Simulation summary

Compound	System	Functional	Remark	Adsorption energy of the intact molecule, negative when bound [eV]
clean Cu(111) surface	tetrakis(dimethylamido)hafnium adsorbed on a full inhibitor layer of octylphosphonic acid (bound by OctPO3H2 → PC8H18O3* + ½ H2; 5.4 per nm²), less one molecule per cell,, cell footprint 1.48 nm²	optB88-vdW//r²SCAN+rVV10	not checked against measurements; the reference layer relaxed to a lower form	-0.71
bare W(110)	H2O adsorbed on a full inhibitor layer of pyrrole (bound by pyrrole → C4H4N* + ½ H2; 4.7 per nm²), 1.48 nm² cell	RPBE//r²SCAN+rVV10	r2SCAN+rVV10 missed its lab check on layers' densities and losses	-0.05
amorphous HfO2 with 6.7 OH/nm² after Mo(cht)(CO)3 → Mo(cht)(CO)2* + CO	H2 adsorbed, cell footprint 1.19 nm²	HSE06-D3(BJ)//r²SCAN+rVV10	not checked against measurements; one patch of a glass that a learned potential made; the precursor's own reaction is doubtful; the reference surface relaxed to a lower form	-0.13
Ru(0001) surface covered by a quarter monolayer of oxygen on hcp sites in a (2×2) pattern	MoCl5 adsorbed on a full inhibitor layer of aniline (bound by aniline → C6H6N* + ½ H2; 4.0 per nm²), cell footprint 1.76 nm²	optB88-vdW//r²SCAN+rVV10	not checked against measurements; the adsorbed precursor is ionized, so this holds only at about one per cell	-1.56
clean TiN(100)	bis(ethylcyclopentadienyl)ruthenium adsorbed on a full inhibitor layer of butanoic acid (bound by nPrCOOH → C4H7O2* + ½ H2; 5.6 per nm²), less one molecule per cell,, cell footprint 1.78 nm²	optB88-vdW//r²SCAN+rVV10	not checked against measurements	-0.95
clean Mo(110) surface	(tert-butylimido)tris(dimethylamido)tantalum adsorbed on a full inhibitor layer of aniline (bound by aniline → C6H6N* + ½ H2; 2.6 per nm²), less one molecule per cell,, cell footprint 1.54 nm²	rev-vdW-DF2//r²SCAN+rVV10	not checked against measurements; its electronic state is in doubt	-0.95
a-SiO2 (4.1 OH/nm²)	SiH2I2 adsorbed on a full inhibitor layer of (dimethylamino)trimethylsilane (bound by SiMe3(NMe2) + H* → SiC3H9* + C2H7N; 2.8 per nm²), less one molecule per cell,, cell footprint 1.45 nm²	HSE06-D3(BJ)//r²SCAN+rVV10	not checked against measurements; one patch of a glass that a learned potential made; the slab has a lower form	-0.70
Co native oxide surface model: wurtzite CoO(0001), 5.7 OH/nm², all bridging	tetrakis(dimethylamido)hafnium adsorbed on a full inhibitor layer of (dimethylamino)trimethylsilane (bound by SiMe3(NMe2) + H* → SiC3H9* + C2H7N; 2.8 per nm²), less one molecule per cell,, cell footprint 1.40 nm²	rev-vdW-DF2//r²SCAN+rVV10	not checked against measurements; this method nearly closes the oxide's gap	-0.20